{"formula": "MgCoGa₂", "sg": "No. 14", "xc": "r²SCAN", "E_form [eV per atom]": -0.22}
{"formula": "Hf₂Co₇ (1 0 1) surface", "sg": "No. 69", "xc": "r²SCAN", "electron work function [eV]": 4.18}